First-principles data

TaO$_{2}$(ClO$_{2}$) (Cc, monoclinic) / r2SCAN+rVV10 / static dielectric constant κ: 50.1
NaDyTi$_{2}$O$_{6}$ (P2$_{1}$/m, monoclinic) / DFT (r2SCAN) / static dielectric constant κ: 126.7
Pb$_{5}$Re$_{2}$O$_{12}$ (P$\bar{1}$, triclinic) / r2SCAN+rVV10 / static dielectric constant κ: 15.5
NaSbTe$_{2}$ (P6$_{3}$/mmc, hexagonal) / DFT (r2SCAN) / static dielectric constant κ: 50.2
2H-WSeS (P63mc) / DFT (r2SCAN) / static dielectric constant κ: 10.7
Si$_{2}$O(PO$_{4}$)$_{2}$ (C2/m, monoclinic) / DFT (r2SCAN) / static dielectric constant κ: 5.1
LiBaF3 (Pm-3m) / r2SCAN+rVV10 / static dielectric constant κ: 11.9; vs measured: static permittivity = 11.71 (cubic)
LiAlF4 (P3121) / r2SCAN+rVV10 / static dielectric constant κ: 3.4